{"formula": "gaseous Ga(NH2)(NHtBu)2", "case": "name: amidobis(tert-butylamido)gallium", "xc": "binary-encounter-Bethe (BEB) theory on G0W0 levels//ωB97X-D3(BJ)", "remark": "not checked against measurements", "electron energy at the peak of the ionization cross section [eV]": 74}
{"formula": "amorphous gallium zinc oxide with an atomic Ga:Zn ratio of 5:1", "case": "Ga atom (bonded to 5 O; 3.98 Å from the defect) at interstitial H (charge +1; as a hydroxyl; nearest metals Ga at 2.4 Å, Zn at 2.5 Å, Ga at 3.0 Å, Ga at 3.1 Å and Ga at 3.2 Å)", "xc": "HSE06 on r2SCAN geometries", "remark": "such values missed their lab check; a learned potential made the glass", "quadrupole coupling C_Q of ⁷¹Ga [MHz]": 12.2}
{"formula": "clean (0001) surface of ruthenium", "case": "O atom (bonded to N, and to Ru of the surface) of intact adsorbed Co(CO)3(NO), at a coverage of 0.99/nm²", "xc": "r2SCAN ΔSCF on r2SCAN+rVV10 geometries", "remark": "its lab check passed, but had no case like this; partly dissociated, with a bond stretched by over 18%", "core-level O 1s binding energy (from the Fermi level, calibrated to one measured line) [eV]": 530.56}
{"formula": "reaction SiH3CH3* → SiH2CH3* + H* on Si-terminated IrSi(011) (axes b < a < c) precovered with 4.4 PF3 per nm²", "case": "in-plane cell area 1.57 nm²", "xc": "harmonic transition-state theory on optB88-vdW//rev-vdW-DF2", "remark": "the same calculation in rev-vdW-DF2 missed its lab check on clean surfaces' barriers", "log10 of the forward rate constant in s⁻¹ (200 °C)": 7.7, "log10 of the forward rate constant in s⁻¹ (300 °C)": 8.2, "log10 of the forward rate constant in s⁻¹ (400 °C)": 8.5, "log10 of the backward rate constant in s⁻¹ (300 °C, per site at unit coverages)": 7.1}
{"formula": "Mn on the Co site at the CSL interface between Si-terminated CoSi2(111) and Ta-terminated TaN(0001) in the WC structure", "case": "energetically preferred site, 0.86 nm² of interface per solute atom, 7:12 surface cells matched at 10.9°, mismatch strain of -2.2% and -2.2% taken up by TaN", "xc": "DFT (r2SCAN)", "remark": "an idealized interface, with no sites tried inside the TaN", "shortest Mn-Si distance from the solute [Å]": 2.32, "shortest Mn-Ta distance from the solute [Å]": 2.77, "Bader charge of the Mn solute [e]": 0.09, "Hirshfeld magnetic moment of the Mn solute [μB]": 2.18, "Voronoi volume of the Mn solute [Å³]": 13.5}
{"formula": "α-cristobalite SiO2(101) with 4.9 single Si-OH groups per nm²", "case": "reaction O-Cr(acac)2* + H2O → O-Cr(OH)(acac)* + Hacac (co-reactant's ligand exchange; following O-H* + Cr(acac)3 → O-Cr(acac)2* + Hacac; the grafted Cr is bonded to one O and one OH of the surface), A = 1.63 nm² per surface cell", "xc": "transition-state theory on HSE06-D3(BJ)//r2SCAN+rVV10", "remark": "r2SCAN+rVV10 missed its lab check on barriers; a lower path may exist; the products lie above the transition state; the saddle may be that of another motion", "log10 of the rate of crossing the barrier in s⁻¹ (from the gas at 1 Torr, per free site, 100 °C)": -3.9, "log10 of the rate of crossing the barrier in s⁻¹ (from the gas at 1 Torr, per free site, 200 °C)": -2.8, "log10 of the rate of crossing the barrier in s⁻¹ (from the gas at 1 Torr, per free site, 300 °C)": -2.0, "log10 of the rate of crossing the barrier in s⁻¹ (from the gas at 1 Torr, per free site, 400 °C)": -1.5, "log10 of the rate constant of crossing the barrier in s⁻¹ (from the adsorbed state, 100 °C)": -2.8, "log10 of the rate constant of crossing the barrier in s⁻¹ (from the adsorbed state, 200 °C)": 0.4}
{"formula": "Al3Sc (scandium trialuminide)", "sg": "Pm-3m, cubic", "case": "Cl randomly substituted for Al, 5.8 defects per 100 lattice sites, i.e. 8% of the Al sublattice", "xc": "DFT-PBEsol", "remark": "many defects may have changed form on relaxing", "root-mean-square displacement of the atoms from their lattice sites [Å]": 0.17, "largest principal strain against the perfect crystal at equal volume (in any cell, uncertain by up to 2 points) [%]": 0.5}
{"formula": "cubic Y2O3", "sg": "Ia-3", "case": "Al on Y's site next to N on O's site, charge +2, C1 symmetry, local vibrational mode: the 4th highest of 5", "xc": "DFT (r2SCAN)", "share of the mode's kinetic energy (on an O 1.81 Å from the defect's Al)": 0.47, "share of the mode's kinetic energy (on the defect's Al)": 0.20, "share of the mode's kinetic energy (on the defect's N)": 0.08, "angle of the motion from a ⟨110⟩ direction (for the defect's Al) [degrees]": 17}
{"formula": "Si4O5N2 on (001) silicon", "case": "O atom (bonded to 2 Si at 1.62 to 1.63 Å with an angle of 122°; 5.1 Å from the defect's centre; 4.5 Å into the amorphous Si4O5N2 from the other interface) at an O vacancy with added 2 F (charge 0; 1.5 Å into the amorphous Si4O5N2 from the interface) in a stack", "xc": "PBEsol ΔSCF on HSE06 geometries", "remark": "atoms' shifts narrowly missed their lab check; one small model of the interface", "core-level O 1s binding-energy shift (relative to the mean line inside the amorphous Si4O5N2 without the defect) [eV]": -0.26, "initial-state part of the O 1s shift (relative to the mean line inside the amorphous Si4O5N2 without the defect) [eV]": -0.30, "final-state (screening) part of the O 1s shift (relative to the mean line inside the amorphous Si4O5N2 without the defect) [eV]": 0.04}
{"formula": "saddle point for the gas-phase MoCl2F2 + HF → MoClF3 + HCl protonolysis reaction", "case": "S = 1 pathway", "xc": "ωB97X-D3(BJ)", "H-Cl distance (forming bond) [Å]": 1.87, "H-Cl Mayer bond order (forming bond)": 0.23}
{"formula": "beta-gallia", "sg": "C2/m, monoclinic", "case": "Be_Ga–V_Ga complex, charge -1, spin 1/2, on the Ga site with 4 O at a mean 1.84 Å and the Ga site with 6 O at a mean 2.00 Å, about C1 symmetry, nucleus: O with 1 O at 1.30 Å and 1 Ga at 2.20 Å, with the most spin", "xc": "r2SCAN on HSE06 geometries", "remark": "this charge is never the stable one; the ground state is unsure", "quadrupole coupling eQVzz/h of ¹⁷O [MHz]": 15.1, "net spin on the atom (in its Voronoi cell) [electrons]": 0.497}
{"formula": "(0001)-oriented α-Al2O3 with its surface hydroxylated to 15.3 bridging OH per nm²", "case": "O atom (bonded to C and In; accepting an H bond from O; one of 6 alike) of intact adsorbed In(acac)3, at a coverage of 0.73/nm²", "xc": "HSE06 ΔSCF on r2SCAN+rVV10 geometries", "remark": "its lab check passed, but had no case like this", "core-level O 1s binding energy (from the vacuum level of the adsorbate-free surface, calibrated to one measured line) [eV]": 535.80, "core-level O 1s binding-energy shift (relative to the substrate's own line) [eV]": 1.65}
{"formula": "the reaction HCOOH* → COOH* + H* on Ir(211) precovered with 1.6 acac per nm²", "case": "1.82 nm² cell, acac: acetylacetonate", "xc": "r2SCAN+rVV10//rev-vdW-DF2", "remark": "not checked against measurements; the layer rearranges into a lower form than its reference; the layer has a lower arrangement that the search missed; the search may have missed a lower arrangement of the layer", "reaction energy (each species adsorbed separately) [eV]": -1.37}
{"formula": "reaction Ru(tmm)(CO)3(g) + Al(C2H5)3(g) → RuAl(s) + 5/2 CH3CCH(g) + 5/4 C2H4(g) + 3 CO(g) + 3 H2(g)", "case": "tmm: trimethylenemethane", "xc": "optB88-vdW//rev-vdW-DF2", "remark": "this method missed its lab check, putting depositions too far uphill", "electronic reaction energy [eV]": 7.28, "reaction free energy with each gas at 1 bar (200 °C) [eV]": 1.17, "reaction free energy with each gas at 1 bar (300 °C) [eV]": 0.09, "reaction free energy with each gas at 1 bar (400 °C) [eV]": -0.98}
{"formula": "GaAs (gallium(III) arsenide)", "case": "Cu_Ga–Se_As complex, in the q = -1 charge state", "xc": "DFT (r2SCAN)", "Bader charge of As (mean over 3 atoms 3.0 Å from the defect's centre) [e]": -0.59, "Bader charge of Ga (mean over 3 atoms 3.1 Å from the defect's centre) [e]": 0.72, "Bader charge of Ga (mean over 6 atoms 4.2 Å from the defect's centre) [e]": 0.65, "Bader charge of Ga (mean over 3 atoms 5.0 Å from the defect's centre) [e]": 0.66}
{"formula": "H-containing amorphous SiBCN (8 at.% H, simulated as Si28B24N54C8H10)", "case": "reaction Si-C + CH3OH → Si-OCH3 + H-C of one molecule with one Si-C bond, single representative site before gas exposure, Si-C length 1.9 Å, attacked Si coordination 2 N + 2 C, leaving C coordination 2 B + 2 Si, angles at C of 95, 115 and 130 deg to the bond", "xc": "r2SCAN+rVV10", "remark": "the glass is a bond-switching model", "Bader charge of the attacked Si [e]": 2.88, "Bader charge of the leaving C [e]": -2.61}